DFT results

Na2Ca2C3O9 (space group Amm2), Cl substituting for O (site 3 of 4), 2.78% Cl
functional: HSE06
a-axis length: 4.983 Å
b-axis length: 11.08 Å
unit-cell edge length c: 7.134 Å
mean distance between the dopant and the closest atom: 2.545 Å
relative change in volume per atom: 0.768 %